DFT results

| crystal | symmetry | case | method | remark | result |
|---|---|---|---|---|---|
| LiPt | P-6m2 | (0001) surface orientation, [11-20] transport direction, no grain boundaries, purely diffuse surface scattering | r2SCAN + a Boltzmann size-effect model | not checked against measurements; its bulk resistivity comes from a calculation that missed its lab check | resistivity of a 5 nm wide square wire at 295 K 9.28 μΩ cm; resistivity of a 10 nm wide square wire at 295 K 6.71 μΩ cm; resistivity of a 20 nm wide square wire at 295 K 5.22 μΩ cm |
| the gas-phase dissociative electron attachment e⁻ + BCl(OEt) → BCl + OEt⁻ | - | - | r2SCAN-D4//ωB97X-D3(BJ) | not checked against measurements | Eth (thermochemical, 0 K) 2.82 eV |
| amorphous mixed oxide of indium, gallium and zinc in the atomic proportions 3:1:1 | - | In atom (bonded to 5 O at 2.05 to 2.20 Å), undefected host, quenched structure no. 2 | r2SCAN with semicore states | such values missed their lab check, which had only other elements; a learned potential made the glass | ¹¹⁵In NQCC (C_Q) -172 MHz |
| a-InGaZnO4:O_i | - | at a site where it rests at charge 0 as a peroxide ion, with O bonded to Ga at 1.95 Å, In at 2.29 Å, and O bonded to Ga at 1.90 Å, Zn at 1.97 Å, Fermi level at the conduction band minimum, against ½O2 | HSE06 | a learned potential made the glass; not checked against measurements, and a related check on crystals missed; a single hole may be bound too weakly; one site in one model | ΔEf (charge -1) 0.71 eV |
| a-Al2O3 with an OH site density of 7.2 sites/nm² | - | MoOCl4 adsorbed on a full inhibitor layer of bis(dimethylamino)dimethylsilane (bound by SiMe2(NMe2)2 + H* → SiC4H12N* + C2H7N; 1.8 per nm²), less one molecule per cell,, supercell area of 1.11 nm² | r2SCAN+rVV10 | not checked against measurements; one patch of a glass that a learned potential made; the slab has a lower form | energy change on adsorption of the intact molecule (negative if bound) -1.06 eV |
| A15 triniobium aluminide | - | crystal structure from r2SCAN | r2SCAN + spin-orbit coupling + Boltzmann transport with a constant mean free path | not checked against measurements; the lattice has imaginary phonons at 295 K in one or more functionals | transverse orbital magnetoresistance Δρ/ρ at Bλ = 100 T nm (averaged over three axes) 3.6 %; transverse orbital magnetoresistance Δρ/ρ at Bλ = 1000 T nm (averaged over three axes) 78 %; longitudinal orbital MR ratio [ρ(B) − ρ(0)]/ρ(0) at Bℓ = 100 T nm, three-axis mean 1.2 %; longitudinal orbital MR ratio [ρ(B) − ρ(0)]/ρ(0) at Bℓ = 1000 T nm, three-axis mean 15 % |
| NiSi(010) (bare, space group Pnma, shortest axis b) | - | reaction Ru(tmm)(CO)3 → Ru(tmm)(CO)2* + CO* (Ru(tmm)(CO)3 = tricarbonyl(trimethylenemethane)ruthenium) at a full inhibitor layer of aniline (bound by aniline → C6H6N* + H*; 2.7 per nm²), less one molecule per cell,, at a gas pressure of 10 Pa, in a 1.13 nm² simulation cell | transition-state theory on r2SCAN+rVV10 | not checked against measurements; from a constrained structure, not a true saddle; other bonds change too; the slab has a lower form; the top may be a constrained point on the way into the layer; with estimated vibrations | Arrhenius activation energy Ea with the adsorbed state as initial state, T = 250 °C 0.80 eV; log10 of the attempt frequency for reaction from the adsorbed state in s⁻¹ at 250 °C 11.3; log10 of the forward rate constant from the adsorbed state (s⁻¹) at 250 °C 3.6; log10 of the reverse rate constant in s⁻¹ at 250 °C -1.6; log10 of the forward rate per site in s⁻¹ at 250 °C, ignoring the reverse reaction -2.5 |
| CH3C(CH2)(CH3)N_ads → CH3C(CH2)CH3_ads + N_ads on silicon-terminated tetragonal MoSi2(112) | - | - | rev-vdW-DF2 | this method missed its lab check; the surface itself rearranges | activation barrier relative to the adsorbed reactant 0.80 eV |
| Si0.5Ge0.5(100) surface with OH on the Si atom and H on the Ge atom of every dimer, on alternating sides of the dimer row | - | etch step (*Ge)(*GeH)(*Si)Si(OH) + H2O(g) + H2O(g) → (*Ge)(*Si)Si(OH)2 + *GeH2 + H2O(g) (H2O breaking the Si-Ge dimer bond, with a second H2O as the proton's relay), scission of the 2.46 Å bond at the Si center initially coordinated by one O (1.66 Å), one Si (2.36 Å) and two Ge (2.40, 2.46 Å), 1.22 nm² cell | transition-state theory on rev-vdW-DF2//r2SCAN+rVV10 | r2SCAN+rVV10 missed its lab check on barriers; a higher saddle may lie on the way; one random arrangement of the alloy | log10(k/s⁻¹) for barrier crossing from the adsorbed state at 25 °C -4.6; log10(k/s⁻¹) for barrier crossing from the adsorbed state at 250 °C 1.9; log10(k/s⁻¹) for barrier crossing from the adsorbed state at 600 °C 5.2 |
| gas-phase dissociative ionization e⁻ + BCl(NMe2) → B(NMe2) + Cl⁺ + 2 e⁻ | - | - | ωB97M-V//ωB97X-D3(BJ) | not checked against measurements | Eth (thermochemical, 0 K) 16.63 eV |
| zinc blende silicon carbide | - | P-for-Si substitution (PSi), chemical potentials referenced to the elemental phases | r2SCAN with HSE06 band edges | not checked against measurements | formation energy with the Fermi level at midgap 0.31 eV; lowest-formation-energy charge state at midgap 1 e |
| bare Ru(0001) | - | (ethylcyclopentadienyl)(pyrrolyl)ruthenium adsorbed on a full inhibitor layer of acetylacetone (enol) (bound by Hacac → C5H7O2* + ½ H2; 2.5 per nm²), 1.57 nm² cell | transition-state theory on rev-vdW-DF2//r2SCAN+rVV10 | not checked against measurements; with estimated vibrations | Arrhenius activation energy of molecular desorption at 250 °C 0.72 eV; 150 °C rate constant for desorption as the intact molecule, as log10(k/s⁻¹) 9.4; 250 °C rate constant for desorption as the intact molecule, as log10(k/s⁻¹) 11.1; 350 °C rate constant for desorption as the intact molecule, as log10(k/s⁻¹) 12.2 |
| reaction AlH2(dmap)* → AlH(dmap)* + H* on Al/Ni-terminated NiAl(110) | - | dmap: 1-dimethylamino-2-propoxide | harmonic transition-state theory on optB88-vdW//rev-vdW-DF2 | the same calculation in rev-vdW-DF2 missed its lab check on barriers | log10(kf/s⁻¹) at 200 °C 10.8; log10(kf/s⁻¹) at 300 °C 11.1; log10(kf/s⁻¹) at 400 °C 11.3; lg(k_rev/s⁻¹) at 300 °C, site-normalised, unit coverages 9.4; common logarithm of the reaction probability per molecule striking the surface from the gas at 300 °C 0.0 |
| HfSe2-on-GaSe bilayer (parallel, AbbA BcA → AbbA CaB sliding) | - | bottom-up stacking notation, uppercase anions, strained into a commensurate 1×1 cell | LDA | not checked against measurements | peak interlayer shear stress (out of AbbA BcA stacking) 425 MPa |
| bare Au(111) | - | ordered monolayer of the thiol C18H38S (R-SH → RS* + ½ H2, R = octadecyl) | rev-vdW-DF2 | not checked against measurements; without the metal adatoms that real thiolates bind; without the herringbone reconstruction; a small difference, which magnifies errors | reaction energy per additional molecule as coverage goes from 3.92 to 4.58 nm⁻² (negative if favourable) -2.0 eV; reaction energy per additional molecule as coverage goes from 4.58 to 5.49 nm⁻² (negative if favourable) -1.3 eV |
| an isolated pair of neutral Na and Ar atoms | - | lowest electronic state found, spin-unrestricted | scalar-relativistic r2SCAN | - | ⟨S²⟩ value at R = 0.9 Å 0.75; ⟨S²⟩ value at R = 1 Å 0.75; ⟨S²⟩ value at R = 1.1 Å 0.75; ⟨S²⟩ value at R = 1.2 Å 0.75; ⟨S²⟩ value at R = 1.3 Å 0.75; ⟨S²⟩ value at R = 1.4 Å 0.75 |